Computed values

[r²SCANh] orthorhombic Ta2Lu3NaCs4O12 (#18): high-frequency dielectric constant ε∞ = 3.32, lowest optical phonon frequency at Γ = 9 1/cm, wavenumber of the highest vibrational mode at the Brillouin zone center with TO–LO splitting = 723 1/cm
[r²SCAN with the coupling to phonons] ThSi2-type barium digermanide, spin-orbit: if heavy: r2SCAN electronic specific heat coefficient γ, including any spin-orbit correction = 5.10 mJ/(mol K²)
[DFT (r2SCAN)] monoclinic LiLa2O6As (#13): total magnetic moment per atom = 0.00 μB/atom
[hybrid DFT (HSE06)] Li2Cu4TiWTe8 (I-4m2): calculated E_gap = 0.91 eV
[rev-vdW-DF2] monoclinic Sn2In4ZnCdAs8 (#5): ρ = 5.44 g/cc, energy above the convex hull of competing phases = 4 meV per atom
[r²SCAN+U] PdF2-type nickelous fluoride (#205): modulus of elasticity in shear = 62 GPa, Young's modulus E = 162 GPa [observed: NiF2 (rutile, P42/mnm): shear modulus = 45.9 GPa (300 K, Hill average from single-crystal elastic constants, ultrasonic pulse)]
[Boltzmann equation in r²SCAN] monoclinic copper germanium sulphide (#9): max-to-min anisotropy ratio of the phonon thermal conductivity at room temperature from r²SCAN BTE calculations = 1.12, minimum over directions of the lattice thermal conductivity κl at room temperature from r2SCAN Boltzmann transport = 5.69 W m⁻¹ K⁻¹, mean relative spectral width of the phonon modes at room temperature from Boltzmann transport theory at the r²SCAN level = 3.46 %, Tr(κL)/3 at room temperature from DFT (r2SCAN) and the Boltzmann transport equation = 6.01 W m⁻¹ K⁻¹ [observed: thermal conductivity = 1.2 W/(m K) (polycrystal, 298 K)]
[anisotropic Eliashberg theory in r²SCAN] CrAlB (Cmcm), spin-orbit: if heavy: superconducting transition temperature from anisotropic Eliashberg theory in r2SCAN, including any correction for spin-orbit coupling = 0.0 K